Computed values

H2O(ads) → OH(ads) + H(ads) on Mo(110) at a Br precoverage of 6.2 nm⁻², 1.12 nm² surface supercell by harmonic transition-state theory on rev-vdW-DF2 (remark: this method missed its lab check on clean surfaces' barriers; any barrier to entering the layer is left out) => log10 of the reactive sticking coefficient at 300 °C, neglecting site blocking by the layer -1.3